DFT results

LDA (VWN) run on PtSb₂ (#58) finished: electronic DOS in a window of about ±0.2 eV centered on the Fermi energy = 0.254 states/eV per atom
r2SCAN+SOC run on Al₃BiIn₃P₅ (#8) (remark: doubtful: it includes the strain energy of another functional's geometry) finished: formation enthalpy = -0.39 eV/atom
SevenNet-0 (machine-learned potential) run on InO₄P (#82) finished: stiffness matrix element C44 = 12.15 GPa, Hill-averaged Poisson ratio = 0.241, longitudinal sound velocity vl (polycrystalline) = 3.305 km s⁻¹, vt (polycrystal) = 1.931 km s⁻¹, θD from the mean sound velocity = 239.3 K
r²SCAN run on Cl₄Cs₂InNa (#10) finished: hole effective mass (harmonic mean over directions) = 1.334 m₀
r²SCAN run on Au₄Pt (#87), +1.5% (100) biaxial strain, out-of-plane dimension fixed finished: ⟨dNN⟩ = 2.877 angstrom, shortest Pt nearest-neighbour distance = 2.883 angstrom, longest Pt–X distance (X = first-shell neighbor) = 2.926 angstrom
GGA-PBEsol run on CuMgSr₂ (#99) finished: mean atomic volume = 30.3 Å3/atom
r²SCAN run on CsSe₂Y (#164) finished: formation enthalpy = -2.00 eV/atom
PET-OMat-S+D3(BJ) (machine-learned potential) run on AgRbSe (#194) finished: GH = 17.74 GPa, E_Hill = 44.65 GPa, stiffness matrix element C11 = 76.73 GPa, stiffness matrix element C12 = 35.62 GPa, stiffness matrix element C13 = 12.36 GPa, stiffness matrix element C33 = 34.78 GPa
GGA-PBEsol run on Ta4MnCo (I422) finished: lowest q = 0 optical phonon frequency ν_opt (minus sign if imaginary) = 47.77 cm-1
GGA-PBEsol run on CoCu₂Ni₃Sn₂ (#69) finished: avg. distance from Co to its 12 NNs = 2.623 angstrom
vdW-DF2 run on 1T-TaTe₂ (#164) (remark: without LO-TO splitting) finished: highest phonon wavenumber at q = 0 (without LO–TO splitting) = 185 cm-1
GGA-PBEsol run on AgAl₂Cu (#47) finished: electronic DOS in a window of about ±0.2 eV centered on the Fermi energy = 0.332 states/eV per atom, average Fermi velocity = 9.436 10⁵ m/s
HISS run on CsCl-type AlPd, +2.4% (001) biaxial strain, out-of-plane dimension fixed (remark: without LO-TO splitting) finished: highest phonon wavenumber at q = 0 (without LO–TO splitting) = 204 cm-1
HSE run on AgMgPdY (#216) finished: electronic DOS in a window of about ±0.2 eV centered on the Fermi energy = 0.596 states/eV per atom, average Fermi velocity = 6.786 10⁵ m/s
GGA-PBEsol run on β-BaHfO₈P₂, +1.5% (0001) biaxial strain, out-of-plane dimension fixed finished: mean clamped-ion dielectric constant = 3.054, mean long-wavelength refractive index = 1.748, optical birefringence (extraordinary minus ordinary) = -0.019
r²SCAN run on V3PtN (Pm-3m) finished: electrical resistivity at 300 K = 40.0 uOhm cm